DFT results

PBEsol+SOC + Landauer transport gives fluorine at a Σ5 coincidence-site-lattice symmetric tilt boundary in fcc Ir, (210) plane and [001] tilt axis (substituting for Ir, 1.21 solute atoms per nm²) (remark: the same calculation in r2SCAN missed its lab check on pure metals' clean boundaries; may not be converged) an additional specific resistance due to the solute of 0.135 fΩ m², a resistance-area product of 0.634 fΩ m², a mean probability of electron backscattering at the interface of 55.3 % and a Landauer conductance per unit area of 0.8732 ×10¹⁵ S/m². PBEsol + Landauer transport gives S at the Σ7 (0001) twist grain boundary in hcp Ru (substituting for Ru, 2.26 solute atoms per nm²) (remark: the same calculation in r2SCAN missed its lab check on pure metals' clean boundaries; the solute changed the boundary's structure; may not be converged) an additional specific resistance due to the solute of 0.023 fΩ m², a resistance-area product of 0.648 fΩ m², a mean probability of electron backscattering at the interface of 52.1 % and a Landauer conductance per unit area of 0.8033 ×10¹⁵ S/m².